Computed values

Calculations on an O atom (in OH; bonded to H, and to Si of the surface; donating an H bond to O) of reacted H2O2 (split into CH4O (with CH3 from the slab, with no bond to the surface) and OH (on Si)) on α-cristobalite SiO2(101) surface with 2.4 OSi(CH3)3 and 2.4 OH groups per nm² (surface concentration Γ = 0.61 nm⁻²) with HSE06 ΔSCF on r2SCAN+rVV10 geometries (remark: its lab check passed, but had no case like this; one of several forms of this termination; other products may be lower) yield an O 1s core ionization energy (relative to the vacuum level of the surface with no adsorbate, calibrated using one experimental peak) of 536.19 eV and a ΔEB(O 1s) relative to the substrate line of -1.03 eV.